Task: estimate the RPBE//rev-vdW-DF2 result for the dissociation of adsorbed CH2C(C)CH to adsorbed CH2CC and CH on the Ru(0001) surface with CN preadsorbed at a coverage of 3.9 nm⁻² (1.02 nm² of surface per periodic cell).
Answer: forward activation barrier from the adsorbed reactant 0.54 eV and ΔETS relative to the clean surface (gas-phase reference for both) 0.54 eV

Q: What does optB88-vdW//rev-vdW-DF2 give for the reaction TaCp(CO)* → Ta(CO)* + (Cp)* on Si-terminated TaSi2(10-12) (remark: the same calculation in rev-vdW-DF2 missed its lab check; the surface itself rearranges; the barrier may be too low, as DFT didn't follow the whole path; a much lower path may exist; DFT didn't follow the whole path)?
A: The forward activation barrier from the adsorbed reactant is 3.47 eV.

Task: estimate the RPBE//rev-vdW-DF2 result for the reaction AlH(MeCp)* → Al(MeCp)* + H* on Al/Sc-terminated Al3Sc(111).
Answer: forward activation barrier from the adsorbed reactant 0.23 eV

Q: What does RPBE//rev-vdW-DF2 give for bond cleavage in HCHO* yielding HCO* and H* on the Mo/N-terminated (001) facet of β-phase Mo2N?
A: The forward activation barrier from the adsorbed reactant is 0.41 eV and the apparent activation barrier, referenced to the gas-phase reactant is -0.95 eV.